DFT results

With phonons alone in PBEsol, at 300 K, we obtain for ZrRuAs in P-62m an electron MFP at 300 K of 1.2 nm.
With DFT-r2SCAN, we obtain for Sr6Si2NH in C2/m a total magnetic moment per atom of 0.0 Bohr magnetons per atom.
With DFT-r2SCAN, we obtain for LiNiSb in R-3m a total magnetic moment per atom of 0.0 Bohr magnetons per atom.
With r2SCAN+rVV10 with independent particles and HSE06's gap, we obtain for CsGeBr2Cl in Cmcm an independent-particle electronic dielectric constant of 4.46, an Abbe number of 11.6, a variation of the optical absorption onset with polarisation of 0.71 eV, a theoretical maximum solar cell efficiency for a film 500 nm thick of 2.1 % and an α(589 nm) of 0.00 per μm.
Calculations on GeO2 in P-31m with DFT-r2SCAN yield a total magnetic moment per atom of 0.0 Bohr magnetons per atom.
With full matrix elements in PBEsol, on HSE06's bands, we obtain for TlLaCd2Se4 in P-3m1 (carriers: electrons) an electron mobility calculated with full electron–phonon matrix elements of 250 cm2/V·s.
With DFT-r2SCAN, we obtain for ScIrSn4 in I4/mcm a crystal density of 8.72 g cm⁻³, a decomposition energy (negative if stable) of 112 meV/atom, a cohesion energy of 4.35 eV per atom and a total density of states (TDOS) at E_F of 0.40 per eV per atom.
Calculations on BaOs2B2 in I4/mmm with r2SCAN+rVV10 yield a crystal density of 9.86 g cm⁻³, a decomposition energy (negative if stable) of 15 meV/atom, a cohesion energy of 6.63 eV per atom and a total density of states (TDOS) at E_F of 0.73 per eV per atom.
With DFT-r2SCAN, we obtain for CaMgAsH in P3m1 a highest electromechanical coupling k² of a plate in the thickness-longitudinal mode of 64.7 %, a maximum d_33 over all orientations of 216.5 pC/N, a highest longitudinal piezoelectric stress constant of 2.26 C/m2, a maximum e31,f of 3.08 C/m2, a max. g_33 over all orientations of 336.2 mV m/N and a maximum energy harvesting figure of merit e31,f²/ε of 21.7 GPa.
Calculations on TlNbSeBr4 in C2 with r2SCAN, at 0 K, by one route yield a spontaneous polarization of 38.5 μC cm⁻².
With DFT-r2SCAN, we obtain for Na3TaSe4 in I-43m a high-frequency relative permittivity of 5.10, a lowest optical phonon frequency at Γ of 58 cm⁻¹, an ω_max(Γ) with LO–TO splitting of 289 cm⁻¹ and a mean polar phonon frequency of 67 cm⁻¹.
Calculations on ZnInGaSe4 in I-4 with r2SCAN's harmonic phonons yield a band-gap ZPR (fixed lattice, r2SCAN phonons) of -68 meV and a phonon-induced bandgap shift ΔE_g at T = 300 K (r2SCAN phonons, no thermal expansion) of -180 meV.
Calculations on Mg2CoMo2O5 in C2/m with r2SCAN+U yield a maximum atomic magnetic moment μ_max of 2.63 Bohr magnetons, a volume magnetization μ_0M of 0.03 T, an absolute spin polarisation at the Fermi level of 36 % and an energy of the lowest non-ferromagnetic order relative to the ferromagnetic state of -125 meV per magnetic atom.
With DFT-r2SCAN, we obtain for GeNbTe in Immm a crystal density of 7.85 g cm⁻³, a cohesion energy of 4.59 eV per atom and a total density of states (TDOS) at E_F of 0.16 per eV per atom.
Calculations on NbCuGe2 in P4/nmm with DFT-r2SCAN yield a crystal density of 8.27 g cm⁻³, a decomposition energy (negative if stable) of -33 meV/atom, a cohesion energy of 4.80 eV per atom and a total density of states (TDOS) at E_F of 0.26 per eV per atom.
With r2SCAN+rVV10, we obtain for CuSi2AsP2 in Cc an E_f of -0.2 eV per atom.